First-principles data

| compound | symmetry | case | lab value | theory | remark | result |
|---|---|---|---|---|---|---|
| SnRb2P2 | Ibam, No. 72 | - | - | DFT-HSE06 | - | computed E_g (direct) 2.27 eV; computed fundamental gap including spin–orbit effects 1.98 eV; volumetric mass density 3.40 g/cm^3; energy relative to the most stable decomposition products -4 meV atom⁻¹ |
| Ti2ZrN | C2/m, No. 12 | - | - | DFT-r2SCAN | - | ΔE_f -1.04 eV atom⁻¹ |
| ZnCdMg2S4 | I-42m, No. 121 | - | - | the study of doping limits (r2SCAN, against HSE06's band edges) | - | depth of the n-type pinning level below the bottom of the conduction band -0.16 eV; p-type Fermi-level pinning energy above the valence-band maximum 0.27 eV |
| Co6Fe5Mn | Immm, No. 71 | - | - | DFT-r2SCAN | - | modulus of rigidity (G) 124 GPa; Young's modulus E 308 GPa |
| Ta2Ba3O8 | I41/a, No. 88 | - | - | DFT-HSE06 | - | atomic volume 15.9 Å³/atom |
| Ni5Ba6O15 | R32, No. 155 | - | - | DFT-r2SCAN | - | atomic volume 13.9 Å³/atom |
| Al5Cu2Hf | I4/mmm, No. 139 | - | - | r2SCAN, from the Fermi surface | - | average plasma frequency ω_p 5.46 eV |
| Sn2Sc6O | Fm-3m, No. 225 | - | - | DFT-r2SCAN | - | net magnetization 0.50 μ_B/atom |
| (100) Ca2Sb2O5 surface | P21/m, No. 11 | - | - | DFT-r2SCAN | - | ionization potential (IP) 5.08 eV |
| EuNiIn5 | P4/mmm | interstitial Br | - | DFT-r2SCAN | with the framework broken | single-atom bromine binding energy in the host -0.96 eV |
| (010) Fe5Ti surface | Cmmm, No. 65 | - | - | DFT-r2SCAN | - | surface energy 2.30 J/m² |
| BaCu2SnSe4 | Ama2 | - | band gap = 1.72 eV (orthorhombic) | DFT-HSE06 | - | computed E_g (direct) 1.57 eV |
| Sc3YO6 | Ibca, No. 73 | element: O | - | r2SCAN, initial state alone | - | mean initial-state E_B(O 1s) 526.02 eV; site-to-site spread (max − min) of O 1s binding energies in the initial-state approximation 0.10 eV |
| AgAsTeO6 | P-31c, No. 163 | - | - | DFT-r2SCAN | - | Wulff shape elongation 1; flatness of the Wulff construction 1.948; largest {hkl} Wulff area fraction 47 %; average surface energy of the equilibrium crystal shape 0.64 J/m²; energy of formation for a particle 5 nanometres in size -0.918 eV atom⁻¹; equilibrium crystal shape (ECS) sphericity Ψ 0.88 |
| Ga2Fe5Si | P4/mmm, No. 123 | - | - | DFT-r2SCAN | - | ΔE_f -0.03 eV atom⁻¹ |
| Cd4Te3Se | Pmm2, No. 25 | - | - | r2SCANh | - | computed E_g (direct) 1.48 eV; computed fundamental gap including spin–orbit effects 1.25 eV; volumetric mass density 5.67 g/cm^3; energy relative to the most stable decomposition products 10 meV atom⁻¹ |
| (10-10) GaInCu2O4 surface | P-3m1, No. 164 | - | - | DFT-r2SCAN | - | surface energy 0.68 J/m² |
| Nb2Mg3O8 | C2/m, No. 12 | - | - | DFT-r2SCAN | - | volumetric mass density 3.77 g/cm^3; energy relative to the most stable decomposition products 179 meV atom⁻¹; crystal binding energy relative to isolated atoms 5.95 eV atom⁻¹ |
| (10-14) Sc17B36Sb surface | R-3m, No. 166 | - | - | DFT-r2SCAN | - | E_vac − E_F 4.02 eV |
| SmInS3 | Pnma | elements: metals | - | r2SCAN+rVV10 | - | minimum anti-site pair energy 2.03 eV |
| wolframite-type TaGaO4 | P2/c, No. 13 | - | - | DFT-HSE06 | - | net magnetization 0.00 μ_B/atom |
| (103) Magnéli phase V7O13 surface | - | - | - | r2SCAN+U+rVV10 | - | surface energy 0.93 J/m² |
| Al27P26N | F-43m | - | - | B3LYP | - | atomic volume 20.5 Å³/atom |
| WCd8Hg7Se8S8 | P1, No. 1 | - | - | r2SCAN+rVV10 | - | modulus of rigidity (G) 11 GPa; Young's modulus E 32 GPa |